Simulation summary

Mn₂SbF₇ (space group #8) by r2SCAN+rVV10 → magnetic moment 0.00 μB per atom